Simulation summary

DFT-r2SCAN predicts that a film, in (100) orientation, of Rb₂NbO₃F (roughly 10 Å in thickness, outermost Rb sites occupied by K) has an E_vac − E_VBM of 4.1 eV.